DFT results

BaBi2SnS6 (R3) by hybrid DFT (HSE06) → calculated energy band gap 1.4 eV
CaLa4Fe (P21/m) by DFT (r2SCAN) → calculated energy band gap 0.0 eV
Na3P (P63cm) by hybrid DFT (HSE06) → calculated energy band gap 1.1 eV
trigonal Gd2O2(CN2) (P-3m1, #164) by hybrid DFT (HSE06) → calculated energy band gap 5.1 eV
tetragonal NH4CsI2 (I4_1/amd, #141) by hybrid DFT (HSE06) → calculated energy band gap 4.7 eV
Cs4Np3O10 (I4/mmm) by hybrid DFT (HSE06) → calculated energy band gap 0.1 eV
orthorhombic Gd3OsO7 (gadolinium osmium oxide) (Amm2, #38) by hybrid DFT (HSE06) → calculated energy band gap 2.3 eV
Mg2NiAu (P4/mmm) by DFT (r2SCAN) → calculated energy band gap 0.0 eV
monoclinic Na2NdBiTe4 (sodium neodymium bismuth telluride) (P2/m, #10) by hybrid DFT (HSE06) (remark: 4f levels left out) → calculated energy band gap 1.9 eV
monoclinic SnTaSe4 (tin tantalum selenide) (C2/c, #15) by hybrid DFT (HSE06) → calculated energy band gap 0.0 eV
tetragonal ZnInAlS4 (zinc indium aluminum sulfide) (I-4, #82) by DFT (r2SCAN) → calculated energy band gap 2.7 eV
tetragonal BaGdCuO2(BO3) (P4bm, #100) by hybrid DFT (HSE06) → calculated energy band gap 2.9 eV
monoclinic Na2Al2SnS6 (sodium aluminum tin sulfide) (C2/m, #12) by hybrid DFT (HSE06) → calculated energy band gap 2.6 eV
C7H6ClNO2 (P-1) by r2SCAN+rVV10 → calculated energy band gap 3.8 eV
cubic KReCl6 (potassium rhenium chloride) (F-43m, #216) by hybrid DFT (HSE06) → calculated energy band gap 0.6 eV
monoclinic Lu2Ti2O7 (lutetium titanium oxide) (P2_1, #4) by hybrid DFT (HSE06) → calculated energy band gap 4.7 eV